compound & space group & case & theory & computed smallest direct gap [eV] \\
\hline
(110)-oriented Sr$_{2}$PtH$_{6}$ surface & Cmce, #64 & film thickness 5.1 Å & vdW-DF-cx & 2.629 \\
PbClI & P3m1, #156 & ultrathin sheet, 1 monolayer & HSE12 & 4.311 \\